homogeneous gas reaction OsO4 + BCl3 → OsO3(BCl2O)Cl (addition route) by ωB97X-D3(BJ) → Hirshfeld atomic charge q(Os) in the product 0.92 e, Hirshfeld atomic charge q(B) in the product 0.19 e